Simulation summary

At the DFT-r2SCAN level, La2 O5 Si1 (C2/c, monoclinic) shows a static dielectric constant κ of 13.2.